[a mean-field microkinetic model on r2SCAN+rVV10//rev-vdW-DF2 (worse than guessing on published processes)] thermal ALD of Rh on Rh(111) using sequential pulses of CpRh(cod), O2 and NH3, doses: 10 Pa for 2 s then 100 Pa for 10 s then 100 Pa for 10 s, with 5 s purges, cod: 1,5-cyclooctadiene (remark: this model missed its lab check; the model has no sink for the precursor's carbon, so any that stays limits growth; the slab's lower magnetic state isn't used; self-limited growth, with solid C favoured): net growth per cycle (GPC) of Rh at 200 °C = 0.99 atoms/nm²